| crystal | space group | system | theory | mean atomic volume [Å³ per atom] |
|---|---|---|---|---|
| BaSrHf2O6 | P4/mmm | -0.8% biaxial strain in the (001) plane | vdW-DF-cx | 14.0 |